DFT results

Q: What does DFT-PBEsol give for Li substituting for Cu in SrAu4CuGa2 (space group R-3m) (1 in 4)?
A: The electronic DOS in a window of about ±0.4 eV centered on the Fermi energy is 0.348 states/eV per atom.

Q: What does DFT (LDA) give for Ti_Al^0 (site 1 of 3) in monoclinic Al3Cu2Ti (space group Pm) (24-atom cell)?
A: The electronic DOS in a window of about ±0.4 eV centered on the Fermi energy is 0.497 states/eV per atom.

Task: estimate the rVV10 result for Ta_V in monoclinic VNbS5 (space group P21/m) (1 in 4) (remark: doubtful: the cell isn't fully relaxed).
Answer: electronic DOS in a window of about ±0.4 eV centered on the Fermi energy 0.292 states/eV per atom, spin polarization around the Fermi energy 11.87 %, net spin magnetisation per cell 5.615 μB and max. atomic spin moment ms 1.550 μB

Task: estimate the r²SCAN+rVV10 result for V substituting for Ti (site 3 of 3) in TiWCN (space group P3) (1 in 9).
Answer: electronic DOS in a window of about ±0.4 eV centered on the Fermi energy 0.320 states/eV per atom

Q: What does SOGGA11 give for Zn_Co (3-fold site) in cubic Co21Mn2B6 (space group Fm-3m) (1 in 21)?
A: The electronic DOS in a window of about ±0.4 eV centered on the Fermi energy is 1.275 states/eV per atom, the spin polarization around the Fermi energy is -21.21 %, the net spin magnetisation per cell is 24.46 μB and the max. atomic spin moment ms is 2.827 μB.

Task: estimate the DFT (LDA) result for V_Ga^0 in tetragonal GaZn3Ba (space group I4mm) (25-atom cell).
Answer: electronic DOS in a window of about ±0.4 eV centered on the Fermi energy 0.486 states/eV per atom

Q: What does DFT-PBEsol give for Ag_Au (3-fold site) in orthorhombic Au4Y3Si4 (space group Immm) (12.5% Ag)?
A: The electronic DOS in a window of about ±0.4 eV centered on the Fermi energy is 0.386 states/eV per atom.

Q: What does optPBE-vdW give for Ni_Co in marcasite-type cobalt diselenide (1 in 8)?
A: The electronic DOS in a window of about ±0.4 eV centered on the Fermi energy is 0.718 states/eV per atom.